Calculated properties

crystal; space group; system; method; density of states within about 0.2 eV of the Fermi level [states/eV per atom]
Mg2Y3Al; P-3m1; on the lattice of Mg2Y3In; HSE12s; 0.741